formula	space group	system	functional	result
AuInO2	P4mm	-	r²SCAN	density of states within about 0.2 eV of the Fermi level 0.537 states/eV per atom; mean Fermi velocity 2.253 10⁵ m/s
AsCuHg	P4/nmm	-	PBEsol	density of states within about 0.2 eV of the Fermi level 0.323 states/eV per atom
YRu3Si2	P6/mmm	-1% biaxial strain in the (11-20) plane	revTPSS	density of states within about 0.2 eV of the Fermi level 0.874 states/eV per atom
Cl2IPY2	Pmmm	-	rSCAN	density of states within about 0.2 eV of the Fermi level 0.195 states/eV per atom
CoFe2Pd5	P4/mmm	(100)-plane biaxial strain: +1.5%	PBEsol	density of states within about 0.2 eV of the Fermi level 0.715 states/eV per atom; spin polarisation near the Fermi level -55.27 %; largest spin moment on one atom 3.130 μB; energy relative to the unstrained cell 6.600 meV/atom; mean in-plane stress, positive in tension 5.258 GPa
CuSnO2	P4mm	+4.5% uniaxial strain along [001], other dimensions held	WC	density of states within about 0.2 eV of the Fermi level 0.428 states/eV per atom; mean Fermi velocity 3.266 10⁵ m/s
LiZn7	P-6m2	-	PBE	density of states within about 0.2 eV of the Fermi level 0.198 states/eV per atom
Co2MnNi	Pmma	-	TPSS	density of states within about 0.2 eV of the Fermi level 1.131 states/eV per atom; spin polarisation near the Fermi level -22.37 %; largest spin moment on one atom 3.073 μB